{"formula": "ScHf4In5", "sg": "P4/mmm", "case": "neutral Hf-on-In antisite (site 3 of 3), 40-atom cell", "xc": "r²SCAN", "mean density of states in a window of roughly ±0.4 eV centred on E_F [states/eV per atom]": 0.664}
{"formula": "Ca2Pt6Si3", "sg": "P31m", "case": "point defect Sn(Si), sublattice concentration 1/9", "xc": "HSE12", "mean density of states in a window of roughly ±0.4 eV centred on E_F [states/eV per atom]": 0.276}
{"formula": "Ag4Al3", "sg": "R3", "case": "neutral Ag vacancy (site 2 of 2), 28-atom cell", "xc": "vdW-DF2", "mean density of states in a window of roughly ±0.4 eV centred on E_F [states/eV per atom]": 0.323}
{"formula": "BaLa2Se3", "sg": "P-3m1", "case": "neutral Ba-on-La antisite, 24-atom cell", "xc": "LDA", "mean density of states in a window of roughly ±0.4 eV centred on E_F [states/eV per atom]": 0.428}
{"formula": "YMnAlS4", "sg": "Imma", "case": "point defect Va(Y)⁰, 28-atom host supercell", "xc": "PBEsol", "remark": "not the ground state", "mean density of states in a window of roughly ±0.4 eV centred on E_F [states/eV per atom]": 0.261, "near-E_F spin polarization [%]": 75.20, "cell spin magnetic moment [μB]": 16.81, "maximum local spin moment [μB]": 3.774}
{"formula": "Mn3Pt12Ga", "sg": "P4/mmm", "case": "point defect Ir(Pt) (site 3 of 5), 8.33% Ir substitution", "xc": "LDA", "mean density of states in a window of roughly ±0.4 eV centred on E_F [states/eV per atom]": 0.785, "near-E_F spin polarization [%]": 33.88, "cell spin magnetic moment [μB]": 11.72, "maximum local spin moment [μB]": 3.682}
{"formula": "Mg2Ga5", "sg": "I4/mmm", "case": "point defect In(Mg), sublattice concentration 1/12", "xc": "HSE06", "mean density of states in a window of roughly ±0.4 eV centred on E_F [states/eV per atom]": 0.213}
{"formula": "Hf2N", "sg": "Pnnm", "case": "point defect H(i)⁰, 24-atom host supercell", "xc": "HSE06", "mean density of states in a window of roughly ±0.4 eV centred on E_F [states/eV per atom]": 0.294}
{"formula": "CaMgLaAg", "sg": "P4mm", "case": "point defect Li(Mg), sublattice concentration 1/8", "xc": "HSE06", "mean density of states in a window of roughly ±0.4 eV centred on E_F [states/eV per atom]": 0.691}
{"formula": "MgNi2SbO6", "sg": "R3", "xc": "r²SCAN", "mean density of states in a window of roughly ±0.4 eV centred on E_F [states/eV per atom]": 0.205, "near-E_F spin polarization [%]": 99.28, "maximum local spin moment [μB]": 1.418}
{"formula": "Ti12AgIn3", "sg": "P4/mmm", "case": "Si substituting for In (site 2 of 2), 1 in 6", "xc": "SOGGA11", "mean density of states in a window of roughly ±0.4 eV centred on E_F [states/eV per atom]": 1.353}
{"formula": "RhCu2In", "sg": "P4/mmm", "case": "point defect Hg(In), sublattice concentration 1/8", "xc": "r²SCAN", "mean density of states in a window of roughly ±0.4 eV centred on E_F [states/eV per atom]": 0.280}
{"formula": "Sc2AuAg3", "sg": "P4mm", "case": "Mg substituting for Sc (next to 9 Ag and 1 Au), 1 in 8", "xc": "HSE06", "mean density of states in a window of roughly ±0.4 eV centred on E_F [states/eV per atom]": 0.351}
{"formula": "Y2Ir3Zn", "sg": "R-3m", "xc": "optB88-vdW", "mean density of states in a window of roughly ±0.4 eV centred on E_F [states/eV per atom]": 0.698}
{"formula": "Mg4La2PtPd", "sg": "Amm2", "case": "point defect Lu(La) (next to 10 Mg and 3 Pd), sublattice concentration 1/6", "xc": "r²SCAN", "mean density of states in a window of roughly ±0.4 eV centred on E_F [states/eV per atom]": 0.528}
{"formula": "LaPt3Sn", "sg": "P4mm", "case": "point defect Va(Pt)⁰ (10-fold site), 30-atom host supercell", "xc": "mBEEF", "mean density of states in a window of roughly ±0.4 eV centred on E_F [states/eV per atom]": 0.432}
{"formula": "Co5Ni6Cu", "sg": "Cmmm", "xc": "r²SCAN", "mean density of states in a window of roughly ±0.4 eV centred on E_F [states/eV per atom]": 0.837, "near-E_F spin polarization [%]": -68.91, "maximum local spin moment [μB]": 2.006}
{"formula": "ScIrAu2", "sg": "P4/mmm", "case": "point defect Ti(Sc), sublattice concentration 1/8", "xc": "SG4", "mean density of states in a window of roughly ±0.4 eV centred on E_F [states/eV per atom]": 0.285}
{"formula": "1T-PdTe2", "xc": "r2SCAN+SOC", "mean density of states in a window of roughly ±0.4 eV centred on E_F [states/eV per atom]": 0.457}
{"formula": "V2AlC MAX phase", "sg": "P63/mmc", "case": "point defect Cu(V), sublattice concentration 1/16", "xc": "r2SCAN+rVV10", "mean density of states in a window of roughly ±0.4 eV centred on E_F [states/eV per atom]": 0.524}
{"formula": "Ti4Ru5Si", "sg": "P4/mmm", "case": "point defect Ti(Ru)⁰ (site 1 of 3), 40-atom host supercell", "xc": "r²SCAN", "mean density of states in a window of roughly ±0.4 eV centred on E_F [states/eV per atom]": 0.353}
{"formula": "Ta4WSe10", "case": "point defect Bi(Ta) (site 4 of 4) in a sheet, sublattice concentration 1/8", "xc": "rMS-RPBEl", "mean density of states in a window of roughly ±0.4 eV centred on E_F [states/eV per atom]": 0.435}
{"formula": "HfTiPd", "sg": "Pnma", "xc": "r²SCAN", "mean density of states in a window of roughly ±0.4 eV centred on E_F [states/eV per atom]": 1.045}
{"formula": "La4O", "sg": "R-3m", "case": "point defect Y(La) (12-fold site), sublattice concentration 1/28", "xc": "SOGGA", "mean density of states in a window of roughly ±0.4 eV centred on E_F [states/eV per atom]": 1.033}
{"formula": "Ti4CoCu3", "sg": "I4mm", "xc": "AM05", "mean density of states in a window of roughly ±0.4 eV centred on E_F [states/eV per atom]": 0.954}
{"formula": "Sc3InO2", "sg": "Pmmn", "case": "point defect Sc(i)⁰, 24-atom host supercell", "xc": "PBEsol", "mean density of states in a window of roughly ±0.4 eV centred on E_F [states/eV per atom]": 0.586}
{"formula": "TiTaIr2", "sg": "P4/mmm", "case": "point defect Ir(Ti)⁰, 32-atom host supercell", "xc": "HSE06", "mean density of states in a window of roughly ±0.4 eV centred on E_F [states/eV per atom]": 0.389}
{"formula": "Fe25Ir2", "sg": "Immm", "case": "dopants on nearby sites", "xc": "r²SCAN", "mean density of states in a window of roughly ±0.4 eV centred on E_F [states/eV per atom]": 0.880, "near-E_F spin polarization [%]": -55.58, "maximum local spin moment [μB]": 2.727}
{"formula": "Ba2Au4Sn3Sb", "sg": "C222", "case": "point defect Cs(Ba), sublattice concentration 1/6", "xc": "r²SCAN", "mean density of states in a window of roughly ±0.4 eV centred on E_F [states/eV per atom]": 0.449}
{"formula": "MgTaRh2", "sg": "P4/mmm", "case": "Nb substituting for Ta, 1 in 8", "xc": "AM05", "mean density of states in a window of roughly ±0.4 eV centred on E_F [states/eV per atom]": 0.621}
{"formula": "Zr5N5O2", "sg": "C2/m", "case": "neutral Zr vacancy (next to 5 N and 1 O), 36-atom cell", "xc": "r²SCAN", "remark": "doubtful: the average over energy may be far from the value at the Fermi level itself, and can even change the other way", "mean density of states in a window of roughly ±0.4 eV centred on E_F [states/eV per atom]": 0.085}
{"formula": "U2Rh2In", "sg": "P4/mbm", "xc": "HSE06", "mean density of states in a window of roughly ±0.4 eV centred on E_F [states/eV per atom]": 0.608, "near-E_F spin polarization [%]": 20.05, "maximum local spin moment [μB]": 1.887}